DFT results

reaction Ru(cod)(CO)3* → Ru(CO)3* + cod* on Ru(0001) precovered with 10.1 H per nm², 1.59 nm² cell, cod: 1,5-cyclooctadiene
functional: harmonic transition-state theory on rev-vdW-DF2
remark: this method missed its lab check on clean surfaces' barriers; a bond is so stretched that an adsorbate may be little more than its pieces; a ligand is bound by another atom than usual; the search may have missed a lower arrangement of the layer; only an estimate, as no saddle converged; may be too fast, as any rise to the separated fragments isn't counted
log10 of the forward rate constant in s⁻¹ (200 °C): -12.9
log10 of the forward rate constant in s⁻¹ (300 °C): -8.1
log10 of the forward rate constant in s⁻¹ (400 °C): -4.7

hydroxylated hexagonal La<sub>2</sub>O<sub>3</sub>(0001) surface at a coverage of 10.0 OH nm⁻², surface O atom (bonded to H and 2 La, and to Al of the adsorbate; 0.2 Å above the adsorbate-free surface's top heavy atom) beside the adsorbed product of the step O-AlMeCl* + H2O → O-AlCl(OH)* + CH4 (earlier: AlMe2Cl monomer binds at O-H and loses Me as CH4), areal coverage of 0.83 per square nanometer
functional: PBEsol ΔSCF on r2SCAN+rVV10 geometries
remark: its lab check passed, but had no case like this; one of several forms of this termination; the surface is metastable, as it has a lower form; the product may have lower forms; a little less sure, as it converged slowly
core-level O 1s binding energy (from the vacuum level of the adsorbate-free surface, calibrated to one measured line): 535.69 eV

bare (0001)-oriented cobalt surface, ordered monolayer of the phosphonic acid C12H11O3P (R-PO(OH)2 → RPO3H* + ½ H2, R = biphenyl-4-yl), 3.17 × 10¹⁴ molecules/cm², 1 per cell
functional: rev-vdW-DF2
mean number of bonds to the surface: 3 per molecule
mean bond length from the molecule's O to the surface's Co: 2.12 Å

H_Mo defect 3.0 Å below the Mo(100) surface, H off-centre in the vacancy, vacancy formation energy included
functional: BEEF-vdW on rescaled rev-vdW-DF2 geometries
remark: the same calculation in rev-vdW-DF2 missed its lab check on pure metals
substitution energy (H taken from gaseous ½ H2, Mo returned to solid Mo): 2.45 eV
segregation energy (from the like site 4.6 Å deep, negative if this site is favored): -0.67 eV

substitutional Hf on the Ta site in amorphous TaC, mean of the per-site values
functional: PBEsol on r2SCAN geometries
remark: not checked against measurements; a learned potential made the glass; some hops don't start from their lowest state; sites were chosen for an easy hop of the host's atom
binding energy to a neighbouring Ta vacancy (positive if they attract): 0.25 eV
barrier to hop into a neighbouring Ta vacancy: 1.13 eV
activation energy of the vacancy hop relative to Ta's own (barrier difference less binding): -0.61 eV

lone Br atom on monolayer h-BN (free-standing) with an SW (5-7-7-5) defect, deposited from below, landing site, relaxed defect's faces inequivalent (one called upper)
functional: HSE06-D3(BJ) on r2SCAN+rVV10 geometries
remark: bonds of the sheet break open; new bonds form within the sheet; the atom heals the defect
net spin moment: 1 μB
calculated gap between the filled and empty levels at Γ (in a periodic sheet of 72 atoms): 1.68 eV

(CH<sub>3</sub>)_Te in free-standing monolayer 2H-MoTe<sub>2</sub>
functional: HSE06
remark: the defect holds the carrier little better than the perfect sheet does; the same atoms are lower as another defect; such values missed their lab check
transition level above valence band (-1/-2): 1.91 eV
transition level below conduction band (-1/-2): -0.34 eV
transition level relative to the vacuum level (-1/-2): -3.31 eV

Cl-doped wurtzite CdS (P6₃mc) with Cl on 2.78% of the S sites (5.5×10²⁰ cm⁻³), periodically arranged neutral impurities, cell dimensions from r2SCAN+rVV10 for the undoped crystal, no spin-orbit interaction
functional: HSE06 on r2SCAN geometries
remark: this method missed its lab check
rise of the absorption edge (undoped host with as many electrons in rigid bands): 1.106 eV
optical effective mass (undoped host with as many electrons in rigid bands): 0.358 m_e
unscreened plasma energy (undoped host with as many electrons in rigid bands): 1.46 eV

hydroxylated monoclinic ZrO2(-111), with 4.5 bridging OH per nm², surface O atom (bonded to Zr, and to Al of the adsorbate; accepting an H bond from O; 0.3 Å above the adsorbate-free surface's top heavy atom) beside the adsorbed product of the step O-H* + AlMe2Cl → O-AlMeCl* + CH4, coverage 0.75 per nm²
functional: HSE06 ΔSCF on r2SCAN+rVV10 geometries
remark: its lab check passed, but had no case like this; the product may have lower forms
core-level O 1s binding energy (from the vacuum level of the adsorbate-free surface, calibrated to one measured line): 534.04 eV
core-level O 1s binding-energy shift (relative to the substrate's own line): -0.59 eV

diffusion of chlorine along the Σ3 (111)[1-10] symmetrical tilt grain boundary in face-centered cubic copper
functional: PBEsol
remark: the same calculation in r2SCAN missed its lab check
migration barrier of the pair of substitutional Cl and a vacancy on Cu sites (along [1-10]): 1.07 eV
migration barrier of the pair of substitutional Cl and a vacancy on Cu sites (along [11-2]): 1.07 eV

β-Ga<sub>2</sub>O<sub>3</sub> (space group C2/m, #12), F<sub>O</sub>–Ti<sub>Ga</sub>, charge +1, spin 1/2, on the O site with 3 Ga at a mean 1.91 Å and the Ga site with 6 O at a mean 2.00 Å, about C1 symmetry, nucleus: Ga with 5 O at 1.91 to 2.00 Å, 3.25 Å from the atom with the most spin
functional: HSE06
remark: the isotropic part lacks core polarization
isotropic ⁶⁹Ga hyperfine coupling a: 38.3 MHz
axial ⁶⁹Ga hyperfine coupling b (A∥ = a + 2b): 0.91 MHz

wurtzite AlN (space group P6<sub>3</sub>mc, #186), Y<sub>Al</sub>–V<sub>N</sub>, charge +2, spin 1/2, about Cs symmetry, nucleus: Al with 4 N at 1.82 to 2.22 Å, 3.82 Å from the atom with the most spin
functional: PBEsol on HSE06 geometries
remark: the isotropic part lacks core polarization
isotropic ²⁷Al hyperfine coupling a: -3.07 MHz
axial ²⁷Al hyperfine coupling b (A∥ = a + 2b): 1.81 MHz

ordered Hf<sub>0.5</sub>Zr<sub>0.5</sub>O<sub>2</sub> (space group Pc, #7), Ta<sub>Hf</sub>–H<sub>i</sub>, polar orthorhombic phase, Hf and Zr in alternate (001) planes, charge +1, spin 1/2, about C1 symmetry, nucleus: Hf with 7 O at 2.08 to 2.21 Å and 1 H at 2.44 Å, 3.85 Å from the atom with the most spin
functional: HSE06
remark: this charge is never the stable one
net spin on the atom (in its Voronoi cell): 0.005 electrons
net d spin on the atom (in its PAW sphere): 0.005 electrons

amorphous Ga-Zn oxide (Ga:Zn = 1:1), Ga atom (with a share of the trapped electrons; neighbours O at 1.87, 1.88 and 2.10 Å; nearest metal Zn at 2.62 Å; 1.49 Å from the defect) at an O vacancy (charge 0; the missing O was bonded to 1 Ga and 2 Zn; nearest metals Ga at 1.5 Å, Zn at 1.6 Å, Zn at 1.8 Å, Zn at 2.9 Å and Zn at 3.8 Å)
functional: r2SCAN
remark: not checked against measurements; a learned potential made the glass; with the core hole its sign may differ
initial-state Ga 1s binding-energy shift (relative to its element's mean in the defect-free film): 0.14 eV
initial-state Ga 1s binding-energy shift (relative to the same atom without the defect): 0.40 eV

otherwise H-covered Si(110), band of the Si-H stretch of SiH bonded to Ge and two Si (one mode per cell) beside the reacting site before the step AsH3(g) → AsH2* + H* (at two bonded surface atoms (bare Ge and bare Ge)), 1.3 nm² cell
functional: r2SCAN+rVV10
harmonic wavenumber: 2129 cm-1
anharmonic wavenumber (Morse estimate): 2048 cm-1
harmonic wavenumber with D in place of H: 1531 cm-1

BiSbTe<sub>3</sub> (space group P2/m, #10), vanadium at the antimony position, atomically ordered alloy
functional: r2SCAN+rVV10
Bader charge of the V atom (defect charge 0): 1.17 e
Bader charge of the V atom (defect charge -1): 1.07 e